Simulation summary

* the reaction HCHO* → HCO* + H* on Ru(0001) precovered with 3.1 Me-amd per nm², 1.59 nm² cell, Me-amd: N,N'-dimethylacetamidinate: RPBE//rev-vdW-DF2 (remark: not checked against measurements; an adsorbed state may be short-lived) energy of reaction with all species adsorbed separately -0.01 eV
* tantalum (Ta) (space group Im-3m, #229), S on Ta's site at the 1/2⟨111⟩ screw dislocation, Burgers vector b = 1/2⟨111⟩, ξ = ⟨111⟩, linear defect density of 1 per 8.5 Å: RPBE on PBEsol geometries (remark: the same calculation in r2SCAN missed its lab check) binding energy to the dislocation (positive = attractive) 0.87 eV
* gaseous Ti(SiMe3)(OMe)3, name: trimethoxo(trimethylsilyl)titanium: ωB97M-V//ωB97X-D3(BJ) (remark: not checked against measurements) ionization energy without geometry relaxation 7.65 eV, adiabatic ionisation energy to the rearranged cation 5.22 eV, adiabatic electron affinity (AEA) 0.73 eV, vertical detachment energy of the anion 1.61 eV
* inward diffusion of O at the TiN(100) surface, oxygen at 1.4 atoms per nm², moving from its lowest energy minimum at depths up to 2.15 Å to its lowest at depths of 2.15 to 4.3 Å: r2SCAN+rVV10 on rescaled rev-vdW-DF2 geometries (remark: not checked against measurements; a host atom moved far off its site; not the effective barrier, as the route passes a lower minimum that would trap the atom) energy of the saddle point relative to the starting site, without zero-point energy 3.37 eV
* amorphous Ga-Zn oxide (Ga:Zn = 1:2), O atom (of a hydroxyl; neighbours Ga at 1.87 Å (which has 4 O), Zn at 2.08 Å (4 O), Zn at 2.20 Å (4 O); H at 0.974 Å; 0.97 Å from the defect) at interstitial H (charge +1; as a hydroxyl; nearest metals Zn at 2.5 Å, Ga at 2.5 Å, Zn at 2.6 Å, Zn at 2.9 Å and Zn at 3.1 Å), 1 eV broadening, energy scale calibrated to ZnO's measured peak: r2SCAN with half a core hole (remark: such values missed their lab check; a learned potential made the glass) photon energy at which the O K-edge absorption cross section first reaches 0.25 Mb 534.61 eV, intensity-weighted mean energy of the O K-edge absorption (528–548 eV) 540.26 eV, O K-edge NEXAFS peak energy (sole peak) 540.3 eV
* the reaction SiH3CH3* → SiH2CH3* + H* on Co/Si-terminated CoSi(100) precovered with 0.6 iPr-dad per nm², 1.56 nm² cell, iPr-dad: 1,4-diisopropyl-1,4-diazabutadiene: rev-vdW-DF2 (remark: this method missed its lab check on clean surfaces' barriers; the clean surface's value is doubtful; the clean surface's cell may differ in width) transition-state energy relative to that on the clean surface, both referenced to the gas phase -0.01 eV
* β-gallium oxide, V_Ga–Hf_Ga, on Ga bonded to 4 O at 1.84 Å on average and Ga bonded to 4 O at 1.84 Å on average, magnetization 1 μB per cell at charge -1 and 0 μB per cell at charge -2, not the lowest-energy form at charge -1: HSE06 + one-dimensional multiphonon theory (remark: it has rearranged away from the named sites; one charge is never the lowest (negative U); the carrier changes its orbital on the way; such values missed their lab check badly, and real capture can be far faster) direct non-radiative multiphonon capture cross-section for electrons at room temperature, defect initially in charge state -1 6.6e-21 cm², direct non-radiative multiphonon capture cross-section for electrons at 150 K, defect initially in charge state -1 2.4e-22 cm², direct non-radiative multiphonon capture cross-section for electrons at 450 K, defect initially in charge state -1 6.6e-20 cm², direct multiphonon electron capture coefficient at room temperature for the defect in charge state -1 1.5e-13 cm³/s, local Arrhenius activation energy of the electron-capture cross-section σ_n at about 300 K, trap charge -1 before capture 0.14 eV
* gaseous IrH(CH3)Cl(CO)2: ωB97X-D3(BJ) dipole moment μ 3.36 D
* ligand exchange between [Sb(OH)6]⁻ and C2H5NO2 yielding [Sb(C2H4NO2)(OH)5]⁻ and H2O in aqueous solution, ligand, in any protonation state: glycinate: PBE0-D3(BJ)/SMD//B3LYP-D4 with 12 explicit outer waters (remark: not checked against measurements, and ωB97M-V/SMD's mean absolute error on binding constants is 2.5 log units) decimal logarithm of the equilibrium constant K at 25 °C -2.7
* aqueous conversion of [Hf(C5H9NO2)(OH)4(H2O)] (octahedral, singlet, ligand bound by 1 carboxyl O, protonated at amine N) to [Hf(C5H8NO2)(OH)3(H2O)] (octahedral, singlet, ligand bound by 1 amine N and 1 carboxyl O), balanced by liquid water; ligand, in any protonation state: L-prolinate: ωB97M-V/SMD//B3LYP-D4 with no outer waters (remark: not checked against measurements) Gibbs energy change under standard-state conditions at 25 °C -12.8 kJ mol⁻¹
* amorphous In-Ga-Zn oxide (In:Ga:Zn = 3:2:1), O atom (bonded to 1 In and 2 Ga; 3.94 Å from the defect) at an O vacancy with two H 2.1 and 4.1 Å away (charge +2; as one H on metal and a hydroxyl; the missing O was bonded to 1 In and 2 Ga; the metals nearest to the vacant site are Ga at 2.4 Å, In at 2.5 Å, Ga at 2.6 Å, In at 3.2 Å and In at 3.3 Å): LAK on r2SCAN geometries (remark: such values missed their lab check; a learned potential made the glass) ¹⁷O quadrupolar coupling constant C_Q 5.68 MHz
* gallium nitride (GaN), Sc_Ga–S_N, charge +1, C3v symmetry, atom: the defect's S, with 3 Ga and 1 Sc as neighbours: DFT-r2SCAN on-site force constant along the stiffest axis (all other atoms fixed) 15.9 eV/Å², intermediate principal value of the onsite force-constant tensor Φ_ii (all other atoms clamped) 15.7 eV/Å², self-force constant along the softest principal axis with the rest of the lattice frozen 14.9 eV/Å²
* 3C-silicon carbide, Cl_C, +2 charge state with 1 unpaired e⁻: r2SCAN + T-matrix (remark: not checked against measurements; the defect's scattering is probably a little low; a charged defect's resonance can depend on the cell's size; leaves out scattering by the defect's spin or reorientation) lowest phonon scattering resonance frequency (sharp or broad) from phase-shift analysis 6.1 THz
* the reaction H2* + I* → HI* + H* on Al-terminated Al3Ta(110) precovered with 6.5 I per nm², 1.4 nm² cell: harmonic transition-state theory on RPBE//rev-vdW-DF2 (remark: the surface itself rearranges; the layer rearranges into a lower form than its reference; the layer has a lower arrangement that the search missed; the layer rearranges into a higher form than its reference, and a lower one may exist; only an estimate, as no saddle converged) log10(k_rev/s⁻¹) at 300 °C, per site at unit coverages -0.7
* Gd-doped polar orthorhombic HfO2 (Pca2₁) with Gd on 6.25% of cation sites and charge-compensating vacancies on 1.56% of O sites, film orientation (001), biaxial strain -1%, one Hf30Gd2O63 SQS, switching path: uniform, polar ↔ spacer layer swap: DFT-PBEsol (remark: not checked against measurements) energy barrier for polarization reversal 63.9 meV per formula unit, ΔE(reversed − initial), same dopant site occupancy 22.0 meV per formula unit, spontaneous polarisation along c, taken as half the switched charge 51.9 μC/cm²
* amorphous In-Ga oxide (In:Ga = 3:1), O atom (bonded to 3 In and 1 Ga; 3.00 Å from the defect) at an O vacancy (charge +2; the missing O was bonded to 4 In; nearest metals In at 2.5 Å, In at 2.6 Å, In at 2.7 Å, In at 2.8 Å and Ga at 2.9 Å): HSE06 on r2SCAN geometries (remark: such values missed their lab check; a learned potential made the glass) ¹⁷O quadrupolar coupling constant C_Q 1.48 MHz
* CH3CHCH2* → CH2CHCH2* + H* on Al/Co-terminated CoAl(110) with 6.6 preadsorbed AlCl per nm², supercell area of 0.91 nm²: RPBE//rev-vdW-DF2 (remark: not checked against measurements; an adsorbed state may be short-lived) energy of reaction with all species adsorbed separately 0.27 eV
* displacement of 2 H2O from [Mn(C2H7NO)(H2O)4]²⁺(aq) by C2H7NO(aq) to form [Mn(C2H7NO)2(H2O)2]²⁺(aq), ligand, in any protonation state: ethanolamine: ωB97M-V/C-PCM//B3LYP-D4 with no outer waters (remark: the same calculation in ωB97M-V/SMD missed its lab check) lg K for complex formation at 25 °C 5.3
* monoclinic HfO2(001) hydroxylated to 7.6 bridged OH groups/nm², C atom (in C8H25HfN4; bonded to 3 H and N; C-N 1.45 Å; one of 6 alike) of reacted Hf(NMe2)4 (turned into C8H25HfN4 (with H from the slab, on Hf and O)), at a coverage of 0.95/nm²: PBEsol ΔSCF on r2SCAN+rVV10 geometries (remark: not checked against measurements; other products may be lower) C 1s CLS referenced to C bonded to 3 H and N in free Hf(NMe2)4, average of 8 like atoms 0.08 eV
* amorphous HfO2/amorphous In2O3 heterostructure, added N atom (bonded to 2 In at 2.04 to 2.08 Å and 2 Hf at 2.06 to 2.18 Å; 0.1 Å into the amorphous In2O3 from the interface) at an O vacancy with 2 N in place of 2 O beside it (charge +6; 0.7 Å into the amorphous In2O3 from the interface) in a stack: HSE06 ΔSCF (remark: atoms' shifts narrowly missed their lab check; one small model of the interface; includes a wider rearrangement of the stack; an unsure alignment; atoms move off their sites; the defect has rebonded away from its first site) N 1s BE vs. amorphous In2O3 VBM (calibrated to one measured line) 393.83 eV
* [1-100](22-43) STGB of hcp Zr: DFT-PBEsol (remark: the same calculation in r2SCAN missed its lab check; may depend on the cell's size; the boundary is a wide layer) GB energy 0.550 J/m²
* a Ga vacancy near the interface of pseudomorphic In0.5Ga0.5As on InP(001), 5.2 Å into the In0.5Ga0.5As from interface 1, at a site bonded to 4 As, Fermi level at the VBM of In0.5Ga0.5As, against α-Ga: HISS (remark: one site in one model; the defect moves or rebonds away from this site; not converged with the cell's size; a hybrid's energy for a metal is a doubtful reference; not checked against measurements) formation energy, charge state +1 3.01 eV
* hydroxylated α-Al2O3(0001), with 15.3 bridging OH per nm², gain peak (mostly the antisymmetric deformation of CH3 bonded to C) in the infrared difference spectrum (after less before, reacting groups only, field normal to the surface, 20 cm-1 line width) of the step O-H* + Ru(EtCp)2 → O-Ru(EtCp)* + EtCpH, 1.4 nm² cell: r2SCAN+rVV10 (remark: such values missed their lab check in r2SCAN+rVV10; the product may have lower forms) ω_harm 1493 cm-1
* a-In–Ga–Zn–O with cation ratio In:Ga:Zn = 1:4:1, Ga atom (bonded to 5 O at 1.85 to 1.97 Å), no defects, quench #8: HSE06 on r2SCAN geometries (remark: such values missed their lab check; a learned potential made the glass) gallium-71 quadrupolar coupling C_Q 20.4 MHz